DFT (r2SCAN) run on RbPt2Se3 (space group R-3m) finished: lattice thermal conductivity κa at 300 K from r2SCAN BTE calculations = 3.24 W m⁻¹ K⁻¹, b-axis κl at T = 300 K obtained by solving the BTE with the r²SCAN functional = 3.24 W m⁻¹ K⁻¹, lattice thermal conductivity along the c axis at 300 K (BTE, r2SCAN) = 0.45 W m⁻¹ K⁻¹, cutoff MFP giving half of the total lattice thermal conductivity at 300 K by the BTE with the r2SCAN meta-GGA = 27.1 nm, r2SCAN-BTE orientationally averaged lattice thermal conductivity at 300 K in the isotopically pure limit = 2.40 W m⁻¹ K⁻¹, proportion of heat-carrying phonon scattering due to four-phonon interactions in an r2SCAN BTE calculation at 300 K = 11.4 %
DFT (r2SCAN) run on La2MgPtO6 (space group P21/c) finished: lattice thermal conductivity κa at 300 K from r2SCAN BTE calculations = 5.42 W m⁻¹ K⁻¹, b-axis κl at T = 300 K obtained by solving the BTE with the r²SCAN functional = 4.27 W m⁻¹ K⁻¹, lattice thermal conductivity along the c axis at 300 K (BTE, r2SCAN) = 5.49 W m⁻¹ K⁻¹, cutoff MFP giving half of the total lattice thermal conductivity at 300 K by the BTE with the r2SCAN meta-GGA = 55.7 nm, r2SCAN-BTE orientationally averaged lattice thermal conductivity at 300 K in the isotopically pure limit = 5.02 W m⁻¹ K⁻¹, proportion of heat-carrying phonon scattering due to four-phonon interactions in an r2SCAN BTE calculation at 300 K = 5.8 %
DFT (r2SCAN) run on PbSe2 (space group Fd-3m, #227) (remark: without scattering by electrons) finished: lattice thermal conductivity κa at 300 K from r2SCAN BTE calculations = 1.22 W m⁻¹ K⁻¹, b-axis κl at T = 300 K obtained by solving the BTE with the r²SCAN functional = 1.22 W m⁻¹ K⁻¹, lattice thermal conductivity along the c axis at 300 K (BTE, r2SCAN) = 1.22 W m⁻¹ K⁻¹, r2SCAN-BTE orientationally averaged lattice thermal conductivity at 300 K in the isotopically pure limit = 1.23 W m⁻¹ K⁻¹, κL along the highest-κ direction at 300 K (r2SCAN, BTE) = 1.22 W m⁻¹ K⁻¹
DFT (r2SCAN) run on Mg2AsN3 (space group Cmc21, #36) finished: lattice thermal conductivity κa at 300 K from r2SCAN BTE calculations = 39.84 W m⁻¹ K⁻¹, b-axis κl at T = 300 K obtained by solving the BTE with the r²SCAN functional = 42.80 W m⁻¹ K⁻¹, lattice thermal conductivity along the c axis at 300 K (BTE, r2SCAN) = 50.54 W m⁻¹ K⁻¹, cutoff MFP giving half of the total lattice thermal conductivity at 300 K by the BTE with the r2SCAN meta-GGA = 140.7 nm, r2SCAN-BTE orientationally averaged lattice thermal conductivity at 300 K in the isotopically pure limit = 45.67 W m⁻¹ K⁻¹, proportion of heat-carrying phonon scattering due to four-phonon interactions in an r2SCAN BTE calculation at 300 K = 2.5 %
DFT (r2SCAN) run on CaLi2GeO4 (space group I-42m, #121) finished: lattice thermal conductivity κa at 300 K from r2SCAN BTE calculations = 8.84 W m⁻¹ K⁻¹, b-axis κl at T = 300 K obtained by solving the BTE with the r²SCAN functional = 8.84 W m⁻¹ K⁻¹, lattice thermal conductivity along the c axis at 300 K (BTE, r2SCAN) = 5.70 W m⁻¹ K⁻¹, cutoff MFP giving half of the total lattice thermal conductivity at 300 K by the BTE with the r2SCAN meta-GGA = 22.1 nm, r2SCAN-BTE orientationally averaged lattice thermal conductivity at 300 K in the isotopically pure limit = 7.95 W m⁻¹ K⁻¹, proportion of heat-carrying phonon scattering due to four-phonon interactions in an r2SCAN BTE calculation at 300 K = 12.1 %
DFT (r2SCAN) run on Ti2Zn3O7 (space group Cmc21, #36) finished: lattice thermal conductivity κa at 300 K from r2SCAN BTE calculations = 2.73 W m⁻¹ K⁻¹, b-axis κl at T = 300 K obtained by solving the BTE with the r²SCAN functional = 3.08 W m⁻¹ K⁻¹, lattice thermal conductivity along the c axis at 300 K (BTE, r2SCAN) = 3.00 W m⁻¹ K⁻¹, cutoff MFP giving half of the total lattice thermal conductivity at 300 K by the BTE with the r2SCAN meta-GGA = 17.3 nm, r2SCAN-BTE orientationally averaged lattice thermal conductivity at 300 K in the isotopically pure limit = 2.95 W m⁻¹ K⁻¹, proportion of heat-carrying phonon scattering due to four-phonon interactions in an r2SCAN BTE calculation at 300 K = 10.4 %
DFT (r2SCAN) run on AlInN2 (space group Pna21, #33) finished: lattice thermal conductivity κa at 300 K from r2SCAN BTE calculations = 49.74 W m⁻¹ K⁻¹, b-axis κl at T = 300 K obtained by solving the BTE with the r²SCAN functional = 53.87 W m⁻¹ K⁻¹, lattice thermal conductivity along the c axis at 300 K (BTE, r2SCAN) = 52.56 W m⁻¹ K⁻¹, cutoff MFP giving half of the total lattice thermal conductivity at 300 K by the BTE with the r2SCAN meta-GGA = 596.6 nm, r2SCAN-BTE orientationally averaged lattice thermal conductivity at 300 K in the isotopically pure limit = 52.31 W m⁻¹ K⁻¹, proportion of heat-carrying phonon scattering due to four-phonon interactions in an r2SCAN BTE calculation at 300 K = 3.0 %
DFT (r2SCAN) run on ZnCdSe2 (space group P-4m2, #115) finished: lattice thermal conductivity κa at 300 K from r2SCAN BTE calculations = 7.32 W m⁻¹ K⁻¹, b-axis κl at T = 300 K obtained by solving the BTE with the r²SCAN functional = 7.32 W m⁻¹ K⁻¹, lattice thermal conductivity along the c axis at 300 K (BTE, r2SCAN) = 6.50 W m⁻¹ K⁻¹, cutoff MFP giving half of the total lattice thermal conductivity at 300 K by the BTE with the r2SCAN meta-GGA = 113.4 nm, r2SCAN-BTE orientationally averaged lattice thermal conductivity at 300 K in the isotopically pure limit = 7.19 W m⁻¹ K⁻¹, proportion of heat-carrying phonon scattering due to four-phonon interactions in an r2SCAN BTE calculation at 300 K = 17.6 %
DFT (r2SCAN) run on AlFeMg2KSi3O12 (space group P1, #1) (remark: without scattering by spins) finished: lattice thermal conductivity κa at 300 K from r2SCAN BTE calculations = 8.61 W m⁻¹ K⁻¹, b-axis κl at T = 300 K obtained by solving the BTE with the r²SCAN functional = 7.98 W m⁻¹ K⁻¹, lattice thermal conductivity along the c axis at 300 K (BTE, r2SCAN) = 0.85 W m⁻¹ K⁻¹, r2SCAN-BTE orientationally averaged lattice thermal conductivity at 300 K in the isotopically pure limit = 5.78 W m⁻¹ K⁻¹, κL along the highest-κ direction at 300 K (r2SCAN, BTE) = 8.64 W m⁻¹ K⁻¹
r²SCAN+rVV10 run on SnGeTe2 (space group R3m, #160) finished: lattice thermal conductivity κa at 300 K from r2SCAN BTE calculations = 1.97 W m⁻¹ K⁻¹, b-axis κl at T = 300 K obtained by solving the BTE with the r²SCAN functional = 1.97 W m⁻¹ K⁻¹, lattice thermal conductivity along the c axis at 300 K (BTE, r2SCAN) = 1.43 W m⁻¹ K⁻¹, cutoff MFP giving half of the total lattice thermal conductivity at 300 K by the BTE with the r2SCAN meta-GGA = 7.0 nm, r2SCAN-BTE orientationally averaged lattice thermal conductivity at 300 K in the isotopically pure limit = 1.81 W m⁻¹ K⁻¹, proportion of heat-carrying phonon scattering due to four-phonon interactions in an r2SCAN BTE calculation at 300 K = 18.0 %
DFT (r2SCAN) run on ScLiO2 (space group I41/amd, #141) finished: lattice thermal conductivity κa at 300 K from r2SCAN BTE calculations = 5.81 W m⁻¹ K⁻¹, b-axis κl at T = 300 K obtained by solving the BTE with the r²SCAN functional = 5.81 W m⁻¹ K⁻¹, lattice thermal conductivity along the c axis at 300 K (BTE, r2SCAN) = 5.25 W m⁻¹ K⁻¹, cutoff MFP giving half of the total lattice thermal conductivity at 300 K by the BTE with the r2SCAN meta-GGA = 32.7 nm, r2SCAN-BTE orientationally averaged lattice thermal conductivity at 300 K in the isotopically pure limit = 5.65 W m⁻¹ K⁻¹, proportion of heat-carrying phonon scattering due to four-phonon interactions in an r2SCAN BTE calculation at 300 K = 31.0 %
DFT (r2SCAN) run on corundum-type In2S3 finished: lattice thermal conductivity κa at 300 K from r2SCAN BTE calculations = 3.49 W m⁻¹ K⁻¹, b-axis κl at T = 300 K obtained by solving the BTE with the r²SCAN functional = 3.49 W m⁻¹ K⁻¹, lattice thermal conductivity along the c axis at 300 K (BTE, r2SCAN) = 4.44 W m⁻¹ K⁻¹, cutoff MFP giving half of the total lattice thermal conductivity at 300 K by the BTE with the r2SCAN meta-GGA = 58.3 nm, r2SCAN-BTE orientationally averaged lattice thermal conductivity at 300 K in the isotopically pure limit = 3.81 W m⁻¹ K⁻¹, proportion of heat-carrying phonon scattering due to four-phonon interactions in an r2SCAN BTE calculation at 300 K = 7.7 %
DFT (r2SCAN) run on wurtzite-derived MgGeN2 finished: lattice thermal conductivity κa at 300 K from r2SCAN BTE calculations = 62.63 W m⁻¹ K⁻¹, b-axis κl at T = 300 K obtained by solving the BTE with the r²SCAN functional = 66.15 W m⁻¹ K⁻¹, lattice thermal conductivity along the c axis at 300 K (BTE, r2SCAN) = 67.66 W m⁻¹ K⁻¹, cutoff MFP giving half of the total lattice thermal conductivity at 300 K by the BTE with the r2SCAN meta-GGA = 281.6 nm, r2SCAN-BTE orientationally averaged lattice thermal conductivity at 300 K in the isotopically pure limit = 72.29 W m⁻¹ K⁻¹, proportion of heat-carrying phonon scattering due to four-phonon interactions in an r2SCAN BTE calculation at 300 K = 2.0 %
r²SCAN+rVV10 run on Ga2BiS4 (space group P4/nnc, #126) finished: lattice thermal conductivity κa at 300 K from r2SCAN BTE calculations = 3.48 W m⁻¹ K⁻¹, b-axis κl at T = 300 K obtained by solving the BTE with the r²SCAN functional = 3.48 W m⁻¹ K⁻¹, lattice thermal conductivity along the c axis at 300 K (BTE, r2SCAN) = 7.55 W m⁻¹ K⁻¹, cutoff MFP giving half of the total lattice thermal conductivity at 300 K by the BTE with the r2SCAN meta-GGA = 62.0 nm, r2SCAN-BTE orientationally averaged lattice thermal conductivity at 300 K in the isotopically pure limit = 4.97 W m⁻¹ K⁻¹, proportion of heat-carrying phonon scattering due to four-phonon interactions in an r2SCAN BTE calculation at 300 K = 6.2 %
DFT (r2SCAN) run on CdK4As2 (space group R-3m, #166) finished: lattice thermal conductivity κa at 300 K from r2SCAN BTE calculations = 1.15 W m⁻¹ K⁻¹, b-axis κl at T = 300 K obtained by solving the BTE with the r²SCAN functional = 1.15 W m⁻¹ K⁻¹, lattice thermal conductivity along the c axis at 300 K (BTE, r2SCAN) = 1.00 W m⁻¹ K⁻¹, cutoff MFP giving half of the total lattice thermal conductivity at 300 K by the BTE with the r2SCAN meta-GGA = 16.6 nm, r2SCAN-BTE orientationally averaged lattice thermal conductivity at 300 K in the isotopically pure limit = 1.10 W m⁻¹ K⁻¹, proportion of heat-carrying phonon scattering due to four-phonon interactions in an r2SCAN BTE calculation at 300 K = 9.9 %
DFT (r2SCAN) run on Al2Ca6O (space group C2/m, #12) (remark: without scattering by electrons or spins; metallic, and in good metals electrons carry most of the heat; the lattice part leaves out scattering by electrons, so may be too high) finished: lattice thermal conductivity κa at 300 K from r2SCAN BTE calculations = 1.99 W m⁻¹ K⁻¹, b-axis κl at T = 300 K obtained by solving the BTE with the r²SCAN functional = 1.57 W m⁻¹ K⁻¹, lattice thermal conductivity along the c axis at 300 K (BTE, r2SCAN) = 1.62 W m⁻¹ K⁻¹, r2SCAN-BTE orientationally averaged lattice thermal conductivity at 300 K in the isotopically pure limit = 1.79 W m⁻¹ K⁻¹, κL along the highest-κ direction at 300 K (r2SCAN, BTE) = 2.14 W m⁻¹ K⁻¹
DFT (r2SCAN) run on Cd4TeSeS2 (space group I-42m, #121) finished: lattice thermal conductivity κa at 300 K from r2SCAN BTE calculations = 5.36 W m⁻¹ K⁻¹, b-axis κl at T = 300 K obtained by solving the BTE with the r²SCAN functional = 5.36 W m⁻¹ K⁻¹, lattice thermal conductivity along the c axis at 300 K (BTE, r2SCAN) = 4.95 W m⁻¹ K⁻¹, cutoff MFP giving half of the total lattice thermal conductivity at 300 K by the BTE with the r2SCAN meta-GGA = 200.8 nm, r2SCAN-BTE orientationally averaged lattice thermal conductivity at 300 K in the isotopically pure limit = 5.30 W m⁻¹ K⁻¹, r2SCAN four-phonon scattering fraction for heat-carrying modes at 300 K = 24.7 %
DFT (r2SCAN) run on V2CaO6 (space group C2/m, #12) finished: lattice thermal conductivity κa at 300 K from r2SCAN BTE calculations = 2.05 W m⁻¹ K⁻¹, b-axis κl at T = 300 K obtained by solving the BTE with the r²SCAN functional = 6.68 W m⁻¹ K⁻¹, lattice thermal conductivity along the c axis at 300 K (BTE, r2SCAN) = 3.47 W m⁻¹ K⁻¹, cutoff MFP giving half of the total lattice thermal conductivity at 300 K by the BTE with the r2SCAN meta-GGA = 6.0 nm, r2SCAN-BTE orientationally averaged lattice thermal conductivity at 300 K in the isotopically pure limit = 4.02 W m⁻¹ K⁻¹, proportion of heat-carrying phonon scattering due to four-phonon interactions in an r2SCAN BTE calculation at 300 K = 22.2 %
DFT (r2SCAN) run on HgSnTeO6 (space group P-31c) finished: lattice thermal conductivity κa at 300 K from r2SCAN BTE calculations = 5.26 W m⁻¹ K⁻¹, b-axis κl at T = 300 K obtained by solving the BTE with the r²SCAN functional = 5.26 W m⁻¹ K⁻¹, lattice thermal conductivity along the c axis at 300 K (BTE, r2SCAN) = 3.03 W m⁻¹ K⁻¹, cutoff MFP giving half of the total lattice thermal conductivity at 300 K by the BTE with the r2SCAN meta-GGA = 15.6 nm, r2SCAN-BTE orientationally averaged lattice thermal conductivity at 300 K in the isotopically pure limit = 4.56 W m⁻¹ K⁻¹, proportion of heat-carrying phonon scattering due to four-phonon interactions in an r2SCAN BTE calculation at 300 K = 9.0 %
DFT (r2SCAN) run on PdCd6O8 (space group Fm-3m, #225) finished: lattice thermal conductivity κa at 300 K from r2SCAN BTE calculations = 5.64 W m⁻¹ K⁻¹, b-axis κl at T = 300 K obtained by solving the BTE with the r²SCAN functional = 5.64 W m⁻¹ K⁻¹, lattice thermal conductivity along the c axis at 300 K (BTE, r2SCAN) = 5.64 W m⁻¹ K⁻¹, cutoff MFP giving half of the total lattice thermal conductivity at 300 K by the BTE with the r2SCAN meta-GGA = 82.1 nm, r2SCAN-BTE orientationally averaged lattice thermal conductivity at 300 K in the isotopically pure limit = 5.69 W m⁻¹ K⁻¹, proportion of heat-carrying phonon scattering due to four-phonon interactions in an r2SCAN BTE calculation at 300 K = 9.0 %
r²SCAN+rVV10 run on ScInTe3 (space group Cmc21) finished: lattice thermal conductivity κa at 300 K from r2SCAN BTE calculations = 4.10 W m⁻¹ K⁻¹, b-axis κl at T = 300 K obtained by solving the BTE with the r²SCAN functional = 0.64 W m⁻¹ K⁻¹, cutoff MFP giving half of the total lattice thermal conductivity at 300 K by the BTE with the r2SCAN meta-GGA = 52.8 nm, proportion of heat-carrying phonon scattering due to four-phonon interactions in an r2SCAN BTE calculation at 300 K = 11.0 %, κL along the highest-κ direction at 300 K (r2SCAN, BTE) = 4.10 W m⁻¹ K⁻¹
r²SCAN+rVV10 run on MgCd2Se3 (space group Imm2) finished: lattice thermal conductivity κa at 300 K from r2SCAN BTE calculations = 5.64 W m⁻¹ K⁻¹, b-axis κl at T = 300 K obtained by solving the BTE with the r²SCAN functional = 4.18 W m⁻¹ K⁻¹, lattice thermal conductivity along the c axis at 300 K (BTE, r2SCAN) = 4.99 W m⁻¹ K⁻¹, cutoff MFP giving half of the total lattice thermal conductivity at 300 K by the BTE with the r2SCAN meta-GGA = 120.2 nm, r2SCAN-BTE orientationally averaged lattice thermal conductivity at 300 K in the isotopically pure limit = 5.03 W m⁻¹ K⁻¹, 4ph share of heat-carrying phonon scattering at T = 300 K in vdW-corrected r2SCAN = 21.2 %
DFT (r2SCAN) run on half-Heusler SnPdHf finished: lattice thermal conductivity κa at 300 K from r2SCAN BTE calculations = 15.42 W m⁻¹ K⁻¹, b-axis κl at T = 300 K obtained by solving the BTE with the r²SCAN functional = 15.42 W m⁻¹ K⁻¹, lattice thermal conductivity along the c axis at 300 K (BTE, r2SCAN) = 15.42 W m⁻¹ K⁻¹, cutoff MFP giving half of the total lattice thermal conductivity at 300 K by the BTE with the r2SCAN meta-GGA = 61.1 nm, r2SCAN-BTE orientationally averaged lattice thermal conductivity at 300 K in the isotopically pure limit = 16.09 W m⁻¹ K⁻¹, proportion of heat-carrying phonon scattering due to four-phonon interactions in an r2SCAN BTE calculation at 300 K = 4.4 %
DFT (r2SCAN) run on SnHgK2Se4 (space group I-42m, #121) finished: lattice thermal conductivity κa at 300 K from r2SCAN BTE calculations = 0.44 W m⁻¹ K⁻¹, b-axis κl at T = 300 K obtained by solving the BTE with the r²SCAN functional = 0.44 W m⁻¹ K⁻¹, lattice thermal conductivity along the c axis at 300 K (BTE, r2SCAN) = 1.15 W m⁻¹ K⁻¹, cutoff MFP giving half of the total lattice thermal conductivity at 300 K by the BTE with the r2SCAN meta-GGA = 8.2 nm, r2SCAN-BTE orientationally averaged lattice thermal conductivity at 300 K in the isotopically pure limit = 0.69 W m⁻¹ K⁻¹, proportion of heat-carrying phonon scattering due to four-phonon interactions in an r2SCAN BTE calculation at 300 K = 18.0 %
r²SCAN+rVV10 run on kesterite ZnAg2GeS4 (space group I-4, #82) finished: lattice thermal conductivity κa at 300 K from r2SCAN BTE calculations = 0.74 W m⁻¹ K⁻¹, b-axis κl at T = 300 K obtained by solving the BTE with the r²SCAN functional = 0.74 W m⁻¹ K⁻¹, lattice thermal conductivity along the c axis at 300 K (BTE, r2SCAN) = 0.58 W m⁻¹ K⁻¹, cutoff MFP giving half of the total lattice thermal conductivity at 300 K by the BTE with the r2SCAN meta-GGA = 4.4 nm, r2SCAN-BTE orientationally averaged lattice thermal conductivity at 300 K in the isotopically pure limit = 0.69 W m⁻¹ K⁻¹, proportion of heat-carrying phonon scattering due to four-phonon interactions in an r2SCAN BTE calculation at 300 K = 33.2 %
DFT (r2SCAN) run on Pd3Cs2S4 (space group Fmmm, #69) finished: lattice thermal conductivity κa at 300 K from r2SCAN BTE calculations = 3.96 W m⁻¹ K⁻¹, b-axis κl at T = 300 K obtained by solving the BTE with the r²SCAN functional = 3.68 W m⁻¹ K⁻¹, lattice thermal conductivity along the c axis at 300 K (BTE, r2SCAN) = 0.41 W m⁻¹ K⁻¹, cutoff MFP giving half of the total lattice thermal conductivity at 300 K by the BTE with the r2SCAN meta-GGA = 13.5 nm, r2SCAN-BTE orientationally averaged lattice thermal conductivity at 300 K in the isotopically pure limit = 2.80 W m⁻¹ K⁻¹, proportion of heat-carrying phonon scattering due to four-phonon interactions in an r2SCAN BTE calculation at 300 K = 15.3 %
DFT (r2SCAN) run on PrRbO2 (space group R-3m, #166) finished: lattice thermal conductivity κa at 300 K from r2SCAN BTE calculations = 6.61 W m⁻¹ K⁻¹, b-axis κl at T = 300 K obtained by solving the BTE with the r²SCAN functional = 6.61 W m⁻¹ K⁻¹, lattice thermal conductivity along the c axis at 300 K (BTE, r2SCAN) = 2.80 W m⁻¹ K⁻¹, cutoff MFP giving half of the total lattice thermal conductivity at 300 K by the BTE with the r2SCAN meta-GGA = 12.9 nm, r2SCAN-BTE orientationally averaged lattice thermal conductivity at 300 K in the isotopically pure limit = 5.36 W m⁻¹ K⁻¹, proportion of heat-carrying phonon scattering due to four-phonon interactions in an r2SCAN BTE calculation at 300 K = 14.0 %
DFT (r2SCAN) run on ZnCdMg30O32 (space group P4/mmm, #123) finished: lattice thermal conductivity κa at 300 K from r2SCAN BTE calculations = 21.61 W m⁻¹ K⁻¹, b-axis κl at T = 300 K obtained by solving the BTE with the r²SCAN functional = 21.61 W m⁻¹ K⁻¹, lattice thermal conductivity along the c axis at 300 K (BTE, r2SCAN) = 20.42 W m⁻¹ K⁻¹, cutoff MFP giving half of the total lattice thermal conductivity at 300 K by the BTE with the r2SCAN meta-GGA = 323.9 nm, r2SCAN-BTE orientationally averaged lattice thermal conductivity at 300 K in the isotopically pure limit = 22.12 W m⁻¹ K⁻¹, proportion of heat-carrying phonon scattering due to four-phonon interactions in an r2SCAN BTE calculation at 300 K = 3.6 %
DFT (r2SCAN) run on Al6C3N2 (space group R-3m, #166) (remark: without scattering by electrons) finished: lattice thermal conductivity κa at 300 K from r2SCAN BTE calculations = 44.84 W m⁻¹ K⁻¹, b-axis κl at T = 300 K obtained by solving the BTE with the r²SCAN functional = 44.84 W m⁻¹ K⁻¹, lattice thermal conductivity along the c axis at 300 K (BTE, r2SCAN) = 27.33 W m⁻¹ K⁻¹, r2SCAN-BTE orientationally averaged lattice thermal conductivity at 300 K in the isotopically pure limit = 39.07 W m⁻¹ K⁻¹, κL along the highest-κ direction at 300 K (r2SCAN, BTE) = 44.84 W m⁻¹ K⁻¹
r²SCAN+rVV10 run on In3CuP2Te2 (space group P-4m2, #115) finished: lattice thermal conductivity κa at 300 K from r2SCAN BTE calculations = 12.46 W m⁻¹ K⁻¹, b-axis κl at T = 300 K obtained by solving the BTE with the r²SCAN functional = 12.46 W m⁻¹ K⁻¹, lattice thermal conductivity along the c axis at 300 K (BTE, r2SCAN) = 7.88 W m⁻¹ K⁻¹, cutoff MFP giving half of the total lattice thermal conductivity at 300 K by the BTE with the r2SCAN meta-GGA = 102.4 nm, r2SCAN-BTE orientationally averaged lattice thermal conductivity at 300 K in the isotopically pure limit = 11.08 W m⁻¹ K⁻¹, proportion of heat-carrying phonon scattering due to four-phonon interactions in an r2SCAN BTE calculation at 300 K = 19.0 %
DFT (r2SCAN) run on wurtzite ZnTe (space group P63mc, #186) finished: lattice thermal conductivity κa at 300 K from r2SCAN BTE calculations = 15.68 W m⁻¹ K⁻¹, b-axis κl at T = 300 K obtained by solving the BTE with the r²SCAN functional = 15.68 W m⁻¹ K⁻¹, lattice thermal conductivity along the c axis at 300 K (BTE, r2SCAN) = 16.15 W m⁻¹ K⁻¹, cutoff MFP giving half of the total lattice thermal conductivity at 300 K by the BTE with the r2SCAN meta-GGA = 286.1 nm, r2SCAN-BTE orientationally averaged lattice thermal conductivity at 300 K in the isotopically pure limit = 16.41 W m⁻¹ K⁻¹, proportion of heat-carrying phonon scattering due to four-phonon interactions in an r2SCAN BTE calculation at 300 K = 19.4 %; vs experiment: ZnTe (F-43m): thermal conductivity 0.18 W/(cm K), or 18 W/(m K) (300 K, lattice part)
DFT (r2SCAN) run on Be2Si2AsP3 (space group C2) finished: lattice thermal conductivity κa at 300 K from r2SCAN BTE calculations = 83.96 W m⁻¹ K⁻¹, b-axis κl at T = 300 K obtained by solving the BTE with the r²SCAN functional = 80.41 W m⁻¹ K⁻¹, lattice thermal conductivity along the c axis at 300 K (BTE, r2SCAN) = 85.08 W m⁻¹ K⁻¹, cutoff MFP giving half of the total lattice thermal conductivity at 300 K by the BTE with the r2SCAN meta-GGA = 558.2 nm, r2SCAN-BTE orientationally averaged lattice thermal conductivity at 300 K in the isotopically pure limit = 83.27 W m⁻¹ K⁻¹, r2SCAN four-phonon scattering fraction for heat-carrying modes at 300 K = 5 %